{"formula": "wurtzite gallium(III) nitride", "sg": "P6₃mc", "case": "defect pair of a gallium vacancy and a beryllium-for-gallium substitution, charge -2, spin 1, about C1 symmetry, nucleus: Ga with 4 N at 1.92 to 1.99 Å, 3.74 Å from the atom with the most spin", "xc": "PBEsol on HSE06 geometries", "nuclear quadrupole coupling constant (NQCC) of gallium-69 [MHz]": 20.2, "Voronoi atomic spin population ρ [electrons]": -0.002}